We ran binary-encounter-Bethe (BEB) theory on G0W0 levels//ωB97X-D3(BJ) on gaseous SnCl2(OH) (name: dichloro(hydroxo)tin) (remark: not checked against measurements) and found that its electron energy at the peak of the ionization cross section is 70 eV.

We ran binary-encounter-Bethe (BEB) theory on G0W0 levels//ωB97X-D3(BJ) on gaseous SbI3 (name: antimony triiodide) (remark: not checked against measurements) and found that its electron energy at the peak of the ionization cross section is 51 eV.

When gaseous BMe2(CH2tBu) (name: dimethyl(neopentyl)borane) is calculated with binary-encounter-Bethe (BEB) theory on G0W0 levels//ωB97X-D3(BJ) (remark: not checked against measurements), the electron energy at the peak of the ionization cross section is 72 eV.